CuBaSb [P6$_3$/mmc, No. 194], r2SCAN lattice parameters and atomic positions | r2SCAN + SOC + Boltzmann transport with a constant mean free path (remark: not checked against measurements; without dispersion, so weakly bound layers or chains may lie too far apart; its Fermi surface is small, so slight doping could change this greatly; it has a gap, or nearly one, in some functional, so may be no metal) | [ρ(B) − ρ(0)]/ρ(0) (orbital, B ⊥ J, mean of three axes, Bλ = 100 T nm): 3.0 % | [ρ(B) − ρ(0)]/ρ(0) (orbital, B ⊥ J, mean of three axes, Bλ = 1000 T nm): 200 % | longitudinal orbital MR (three-axis average, field × mean free path = 100 T nm): 0.12 % | longitudinal orbital MR (three-axis average, field × mean free path = 1000 T nm): 1.9 %
pristine ruthenium (0001) substrate, surface Ru atom (bonded to 9 Ru, and to C and O of the adsorbate; 0.1 Å above the adsorbate-free surface's top heavy atom) beside intact adsorbed MeCHO, 0.99 nm⁻² coverage | r2SCAN+rVV10 (remark: at best metastable, as a reacted form is lower) | shortest Ru–Ru bond: 2.63 Å | longest Ru–Ru bond length: 2.77 Å | d(Ru–C_ads): 2.18 Å | d(Ru–O_ads): 2.24 Å
gas-phase reaction B(OMe)3 + H2O → B(OH)(OMe)2 + MeOH | PBE0-D3(BJ) | absolute wavenumber of the transition state's imaginary normal mode: 1202 cm⁻¹ | interatomic distance between oxygen and hydrogen in the transition state, for the bond that breaks: 1.202 Å | interatomic distance between boron and oxygen in the transition state, for the bond that breaks: 1.581 Å | d$_{TS}$(O-H), forming bond: 1.223 Å | d$_{TS}$(B-O), forming bond: 1.600 Å
In-Ga-Zn oxide (amorphous, 1:3:6 metal atomic ratio), O atom (bonded to 4 Zn; 3.45 Å from the defect) at interstitial H (charge -1; as a hydroxyl; nearest metals Zn at 2.5 Å, Zn at 2.5 Å, Zn at 2.6 Å, Zn at 2.8 Å and Zn at 3.0 Å) | LAK on r2SCAN geometries (remark: such values missed their lab check; a learned potential made the glass; it may ionize in a larger cell; metals trap two of the electrons, and in HSE06 such forms are almost never as stable as charge +1) | ¹⁷O quadrupolar coupling constant C_Q: -2.38 MHz
alpha-Al$_2$O$_3$, complex formed by a N substitutional on O and a N substitutional on O (N$_{O}$–N$_{O}$), charge +2, spin 1, about C1 symmetry, nucleus: Al with 5 O at 1.84 to 1.97 Å and 1 N at 2.05 Å, 2.05 Å from the atom with the most spin | r2SCAN on HSE06 geometries (remark: the isotropic part lacks core polarization) | a$_{iso}$(²⁷Al): 21.3 MHz | ²⁷Al anisotropic hyperfine constant b (A∥ = a + 2b): 3.64 MHz
zincblende GeSi, Sn substitutional on Ge (Sn$_{Ge}$), ordered structure, neutral charge state | HSE06 (partly with r2SCAN force constants) + T-matrix (remark: not checked against measurements; the real, disordered material conducts heat much less well) | resonance frequency for phonon scattering: 2.4 THz
Ca-doped Sr$_3$Ti$_2$O$_7$ (Ruddlesden-Popper phase, 2 Sr replaced per 2 formula units), lowest arrangement found, stress-free, space group Cc | r2SCAN+rVV10 (remark: not checked against measurements) | effective coordination number (ECoN) of Sr: 9.7 | maximum Sr displacement from the ideal position: 0.08 Å | average bond length d$_{av}$ of Ti: 1.951 Å | minimum Ti bond distance d$_{min}$: 1.903 Å | effective coordination number (ECoN) of Ti: 5.9 | maximum Ti displacement from the ideal position: 0.12 Å
Cu [Fm-3m], cleavage through a sheet of Hf on Cu sites in the (111) plane, 4.52 Hf per nm² or 1 per 4 primitive cells of the plane, neutral cell, cut between atomic planes 2.06 Å apart | RPBE on rescaled r2SCAN geometries (remark: not checked against measurements) | Griffith work of fracture after relaxation (both fracture surfaces together): 2.14 J/m²
pristine free-standing hexagonal SiO$_2$ bilayer with one N atom on it, at the maximum of the minimum-energy path through the sheet | r2SCAN+rVV10 | calculated HOMO–LUMO gap at the Γ point in a periodic sheet of 84 atoms: 4.36 eV
the aqueous cleavage of the Si-O bond of Si(OH)2-O in the ring Si(OH)2O(SiH2O) (a cluster model of strained SiO2) by HF with H3O⁺, 3 further explicit waters, etchant at 1 mol/L, its parts already together, associative path | ωB97M-V/SMD//B3LYP-D4 (remark: this method missed its lab check) | electronic energy change on forming the reactant complex from the isolated reactants: -39.3 kJ/mol | electronic energy ΔE of transition state 1 (2 hydrogen transfers and Si–F bond formation) referenced to the free reactants: -29.2 kJ/mol | E$_{el}$(adduct intermediate) − E$_{el}$(separated reactants): -88.1 kJ/mol | E$_{elec}$(TS2, Si–O breaking and H transfer) − E$_{elec}$(separated reactants): -86.3 kJ/mol | E$_{el}$(product complex) − E$_{el}$(separated reactants): -167.8 kJ/mol
Ir(acac)2 adsorbed on Al/Ir-terminated IrAl(110), acac: acetylacetonate | r2SCAN+rVV10//rev-vdW-DF2 (remark: the same calculation in rev-vdW-DF2 missed its lab check) | formation energy ΔE$_f$ with respect to solid iridium and gaseous CH$_4$, H$_2$O and H$_2$: 10.72 eV
ZnInGaO4 [R3m], As on In's site | DFT-HSE06 (remark: this charge state isn't settled) | d$_{min}$(As–O), q = +2: 1.88 Å | off-center displacement of As (charge state +2): 0.01 Å | d$_{min}$(As–O), q = 0: 2.11 Å | off-center displacement of As (charge state 0): 0.03 Å
amorphous SiO2 with 4.1 OH per nm², reaction O-[C3H9Si]* + MoO2Cl2 → O-MoO2Cl* + [C3H9Si]Cl at a full inhibitor layer of (diethylamino)trimethylsilane (bound by SiMe3(NEt2) + H* → SiC3H9* + C4H11N; 2.8 per nm²), less one molecule per cell,, 1.45 nm² cell | rev-vdW-DF2//r2SCAN+rVV10 (remark: not checked against measurements; one patch of a glass that a learned potential made; the slab has a lower form) | transition-state energy relative to the separated reactants: 1.13 eV | energy barrier with respect to the adsorbed state: 1.54 eV | adsorbed-product state energy with respect to the isolated reactants: -0.19 eV | ΔE$_{rxn}$ (separated reactants → separated products): 0.34 eV
Si(100)-(2×1), with one NH2 and one H on each dimer, and every NH2 on the same side of the row, surface N atom (bonded to 2 H and Si, and to Mo of the adsorbate; 0.1 Å below the adsorbate-free surface's top heavy atom; N-Si 1.77 Å, N-adsorbate Mo 2.59 Å) beside intact adsorbed MoO2Cl2, coverage 0.85 per nm² | r2SCAN+rVV10 (remark: at best metastable, as a reacted form is lower) | bonded N–H distance: 1.02 Å
the gas-phase reaction LaCp3(C2H4) → LaCp3 + C2H4 | r2SCAN-D4//PBE0-D3(BJ) (remark: not checked against measurements) | bond dissociation enthalpy, ΔH_298: 35.3 kJ/mol
In-Ga-Zn oxide (amorphous, 1:3:2 metal atomic ratio), Ga atom (bonded to 3 O; to 4 O without the defect; 2.42 Å from the defect) at an O vacancy holding one H (charge +1; as H on metal; the missing O was bonded to 2 Ga and 1 Zn; nearest metals Ga at 1.9 Å, Zn at 1.9 Å, Ga at 2.4 Å, Ga at 3.7 Å and Zn at 3.9 Å) | DFT-r2SCAN (remark: such values missed their lab check; a learned potential made the glass) | gallium-71 quadrupolar coupling C_Q: 59.9 MHz | quadrupole asymmetry parameter η: 0.42